Computed values

ordered WS₁.₅Se₀.₅ [Pc], sheet, 1 layer; r²SCAN+D3(BJ) (remark: doubtful); valence band maximum below the vacuum level 5.5 eV
ordered Mg₀.₄Cd₀.₆Se₀.₄Te₀.₆(010) slab [Imm2], 6.7 Å film; LDA; valence band maximum below the vacuum level 5.6 eV
CsBr₃(001) slab [Pnma], 14.3 Å film; r2SCAN; valence band maximum below the vacuum level 6.7 eV
Sn₃PtS₈ [R3̄m], sheet, 1 layer; LAK; valence band maximum below the vacuum level 6.9 eV
YAgSe₂(100) slab [P4̄2₁m], 9.9 Å film; HSE06; valence band maximum below the vacuum level 6.6 eV
ordered MoS₁.₅Te₀.₅ [C2/m], sheet, 2 layers; LDA; valence band maximum below the vacuum level 6.0 eV
Zr₂TiS₆, neutral S vacancy defect (next to 2 Ti and 1 Zr) in a sheet, 27-atom cell; r2SCAN; valence band maximum below the vacuum level 5.3 eV
BaSiTe₃(100) slab [P1̄], 16.9 Å film; SCAN+rVV10; valence band maximum below the vacuum level 4.9 eV
Fr₂NaAsBr₆(110) slab [Fm3̄m], 7.8 Å film; GAM; valence band maximum below the vacuum level 5.9 eV
CaZrP₂, (11-20) film, about 9 Å thick (on the ordered crystal's own axes), with Mg for the outermost Ca; HSE06; valence band maximum below the vacuum level 4.6 eV
gamma-TeO₂(100) slab, 10.7 Å film; LDA; valence band maximum below the vacuum level 6.9 eV
ordered In₀.₈Al₀.₂As₀.₆Sb₀.₄(010) slab [Cm], 8.7 Å film; LDA; valence band maximum below the vacuum level 4.9 eV
KCuTe(112̄0) slab [P6̄m2], 6.6 Å film; HSE06; valence band maximum below the vacuum level 4.7 eV
KGaSe₂(001) slab [C2/c], 10.7 Å film; optB88-vdW; valence band maximum below the vacuum level 5.2 eV
CdSn₅Se₆(010) slab [C2/m], 18.8 Å film; r2SCAN; valence band maximum below the vacuum level 4.4 eV
ordered Cd₀.₂Zn₀.₈Se₀.₂Te₀.₈(100) slab [Imm2], 6.4 Å film; HSE06; valence band maximum below the vacuum level 5.9 eV
SrMg₂P₂(112̄0) slab [P3̄m1], 6.4 Å film; HSE12s; valence band maximum below the vacuum level 4.5 eV
TlNiGaF₆(112̄0) slab [P312], 5.2 Å film; PBEsol; valence band maximum below the vacuum level 5.5 eV
WVO₄(110) slab [I4₁md], 4.7 Å film; r2SCAN; valence band maximum below the vacuum level 5.5 eV
InBiSe2 [R-3m], (10-10) surface, 11.0 Å film; optB86b-vdW; valence band maximum below the vacuum level 4.6 eV
LaCuO₃(010) slab [Pbcm], 6.3 Å film; r²SCAN+D3(BJ); valence band maximum below the vacuum level 4.9 eV
ZrTeHI, sheet; GAM (remark: doubtful); valence band maximum below the vacuum level 4.4 eV
AlSiP₃(100) slab [Pnma], 8.8 Å film; PBEsol+D3(BJ) (remark: doubtful: the cells may differ in a second way, such as a distortion that only some of them made, so their differences needn't come from the stated change); valence band maximum below the vacuum level 4.8 eV
AgZn₂BO₄(100) slab [I4̄2m], 11.8 Å film; HSE03; valence band maximum below the vacuum level 7.2 eV
ordered Cd₀.₈Zn₀.₂S₀.₈Te₀.₂(100) slab [I4̄m2], 8.3 Å film; PBEsol; valence band maximum below the vacuum level 5.2 eV
In3Ga2PSb4 [R3m], (11-20) surface, 6.6 Å film; HSEsol (remark: doubtful: this k-mesh is coarse for a metal); valence band maximum below the vacuum level 5.1 eV
Sr₂CdO₃(101̄0) slab [P3̄m1], 9.2 Å film; SCAN+rVV10; valence band maximum below the vacuum level 4.3 eV
GeP [R3m], sheet, 1 layer; HSE12; valence band maximum below the vacuum level 6.4 eV
ordered Mg₀.₂₅Zn₀.₇₅O(100) slab [I4/mmm], 4.3 Å film; r²SCAN+D4; valence band maximum below the vacuum level 5.0 eV
Bi₂SbGaTe₆, sheet; HSE06; valence band maximum below the vacuum level 5.4 eV
Sn3Se2S4 [P-1], sheet, 1 layer; SCAN; valence band maximum below the vacuum level 6.8 eV
CsCdAs(100) slab [P4/nmm], 9.2 Å film; HSE06; valence band maximum below the vacuum level 3.1 eV